First-principles data

Calculations on Ti4Zn in I4/mmm (+1.2% biaxial strain in the (100) plane) with vdW-DF3-opt2 yield an electronic density of states near the Fermi level (within about 0.2 eV) of 1.322 states/eV per atom.
Calculations on Rb3La3S3Te2Se in #8 with SevenNet-0 (machine-learned potential) yield a lowest zone-center optical phonon frequency (negative if imaginary) of 43.33 cm^-1.
With MVS, we obtain for Al3N2P in #119 a computed lowest direct bandgap of 1.246 eV.
Calculations on Mg2V2O7 in C2/m (-1% biaxial strain in the (100) plane) with DFT (r2SCAN) (remark: without LO-TO splitting) yield a highest-frequency Γ mode without LO–TO splitting of 942 cm^-1.
Calculations on Nb2ReZn in #123 with DFT (r2SCAN) yield a D_calc of 11.24 g cm⁻³, an avg. NN distance r_NN of 2.752 angstrom, a unit-cell edge length a of 3.232 angstrom, a unit-cell edge length c of 6.184 angstrom and an average distance from the Re site to its 14 nearest neighbors of 2.934 angstrom.
With DFT (PBEsol), we obtain for Ni2InSn in P-6m2 an atomic volume of 16.9 Å³ per atom.
Calculations on Y4SbS3 in #65 with hybrid DFT (HSE06) yield a lowest zone-center optical phonon frequency (negative if imaginary) of 84.03 cm^-1.
Calculations on CsSnBr3 (cesium tin tribromide) in #140 with hybrid DFT (HSE06) yield a computed electronic band gap of 1.16 eV.
With hybrid DFT (HSE06), we obtain for Pt2CuAu in I4/mmm (remark: doubtful: it includes the strain energy of another functional's geometry) an E_f of -0.05 eV per atom.
Calculations on HfZr2C3 in #156 (+0.8% biaxial strain in the (0001) plane) with hybrid DFT (HSE06) yield a computed electronic band gap of 0.90 eV.
With GW (G0W0 from HSE06), we obtain for AgCu2PS4 in #31 (+1.6% uniaxial strain along [010]) a computed lowest direct bandgap of 2.524 eV.
With DFT (PBEsol), we obtain for TiTaGaC in #164 (-1.5% biaxial strain in the (0001) plane) a lowest zone-center optical phonon frequency (negative if imaginary) of 78.05 cm^-1.